Computed values

Crystal; Space group; System; Method; Remark; Result
amorphous InGaZnO4 surface model (OH coverage = 6.9 nm⁻²); -; "band of the Si-H stretch of SiH2 bonded to two O (the lower in wavenumber of 2 such; one mode per cell) at the reacting site after the step O-H* + O-SiH2(NHtBu)* → (O)2SiH2* + tBuNH2 (earlier: SiH2(NHtBu)2 binds at O-H and loses NHtBu as tBuNH2), 1.2 nm² surface cell"; DFT-PBEsol; "one small patch, and a learned potential made the glass; the product may have lower forms"; mean bond length ⟨r⟩ of the stretching bonds 1.515 Å
O/Ru(0001) at θ = 1/4 ML, hcp hollow sites, (2×2); -; "band of the C-H stretch of CH3 bonded to N (the 3rd highest in wavenumber of 3 such; one mode per cell) at the reacting site after the step Ti(NMe2)4 → Ti(NMe2)3* + NMe2*, 1.0 nm² surface cell"; r2SCAN+rVV10; "such values missed their lab check in r2SCAN+rVV10; the product may have lower forms"; "ω_harm 2631 1/cm; anharmonic wavenumber ν̃_anh (Morse approximation) 2450 1/cm; harmonic band position after H → D exchange 1916 1/cm"
amorphous phase of In-Ga-Zn-O with 3:1:1 cation stoichiometry; -; Zn atom (bonded to 4 O at 1.91 to 2.02 Å), pristine structure from quench run 6; r2SCAN with semicore states; "such values missed their lab check; a learned potential made the glass"; ⁶⁷Zn C_Q 16.5 MHz
acetylacetone (enol) adsorbed on α-cristobalite SiO2(101) with 4.9 Si-H per nm²; -; coverage 0.61 per nm², reacted: C5H9O2 (with H from the surface, on Si); ωB97M-V//r2SCAN+rVV10; "not checked against measurements; other products may be lower"; reactive adsorption energy from the gas (negative if exothermic) -1.72 eV
single Co atom adsorbed at the B step edge (triangular microfacet) of Ti(0001); -; -; DFT-PBEsol; "the same calculation in r2SCAN+rVV10 missed its lab check on barriers; the program warned about an electronic state"; "interlayer diffusion barrier by the exchange (push-out) mechanism, from the upper step edge 0.243 eV; excess energy of the exchange-descent transition state over the terrace-diffusion transition state 0.038 eV"
amorphous In-Ga-O with In:Ga = 1:5; -; O atom (of those within 4 Å) whose 1s level changes most at an O vacancy holding one H (charge +1); LAK on r2SCAN geometries; "such values missed their lab check; a learned potential made the glass; some sites aren't minima in HSE06; some sites include a lasting rearrangement of the glass"; "average absolute ¹⁷O quadrupole coupling constant C_Q for 24 sites 4.96 MHz; minimum magnitude of the ¹⁷O quadrupolar coupling constant C_Q over 24 sites 1.72 MHz; largest absolute ¹⁷O NQCC (C_Q) of 24 oxygen sites 6.46 MHz; SD (1σ) of abs(C_Q) for ¹⁷O over 24 sites 1.19 MHz; size of the quadrupole coupling C_Q of ¹⁷O, mean over the 11 sites where it's bonded to 3 Ga 5.14 MHz; site-averaged magnitude of C_Q for ¹⁷O coordinated to 1 In and 2 Ga (10 sites) 5.44 MHz"
β-Si3N4(0001) with NH2 and NH coverages of 6.0 and 6.0 nm⁻²; -; band of the less bonded N-H stretch of hydrogen-bonded NH2 bonded to Hf and Si (one mode per cell) at the reacting site before the step N-HfCl3* + N2H4 → N-HfCl2(NHNH2)* + HCl (earlier: HfCl4 binds at N-H and loses Cl as HCl), 1.5 nm² surface cell; rev-vdW-DF2; not checked against measurements; IR band intensity per simulation cell (electric field along the surface normal) 0.0 km/mol
product-side complex of the gas-phase protolysis Mo(N(CH3)2)4 + HI = Mo(N(CH3)2)3I + HN(CH3)2; -; in the singlet electronic state; ωB97X-D3(BJ); -; "S − S(separated reactants) at 298 K and 1 bar -149.7 J/(mol K); q_Hirshfeld (first reactant fragment) 0.19 e"
4H-carborundum; P63mc, no. 186; Cl(C)-C(Si) associate, h site of C, k site of Si, net magnetization 0 μB in the +3 charge state and 1 μB in the +2 charge state, +2 charge state in a metastable structure; DFT-r2SCAN; -; "configuration coordinate displacement ΔQ for the +3/+2 transition 0.66 amu^½ Å; largest atom displacement on changing charge state, +3/+2 0.07 Å"
the reaction Ti(CH3)Cl3* → Ti(CH2)Cl3* + H* on Al-terminated γ-TiAl(110) precovered with 8.8 CH3 per nm²; -; 1.37 nm² cell; harmonic transition-state theory on rev-vdW-DF2; "this method missed its lab check on clean surfaces' barriers; the layer has a lower arrangement that the search missed; the surface itself rearranges; the search may have missed a lower arrangement of the layer; may include a further rebuilding of the surface; the layer is metastable; any barrier to entering the layer is left out; only an estimate, as no saddle converged; may be too fast, as any rise to the separated fragments isn't counted"; log10 of the unblocked reaction probability per gas-surface encounter at 300 °C (no blocking by the layer) -7.2
amorphous In-Ga-O with In:Ga = 1:1; -; "O atom (bonded to 2 In and 1 Ga; 3.67 Å from the defect) at interstitial H (charge -1; as a hydroxyl; nearest metals Ga at 2.6 Å, In at 2.7 Å, In at 2.9 Å, In at 2.9 Å and Ga at 2.9 Å)"; HSE06 on r2SCAN geometries; "such values missed their lab check; a learned potential made the glass; metals trap two of the electrons, and in HSE06 such forms are almost never as stable as charge +1"; C_Q(¹⁷O) 5.54 MHz
reaction GeH(GeH3)(OH)-GeH3 + NH2O⁻ (Ge-Ge cleavage, aqueous, Ge cluster model); -; microsolvated by 3 extra waters, 1 mol/L etchant, associative route; ωB97M-V/SMD//B3LYP-D4; "this method missed its lab check; the vibrations don't confirm a saddle"; electronic energy of the second transition state (Ge–Ge bond breaking) with respect to the isolated reactants 1.6 kJ/mol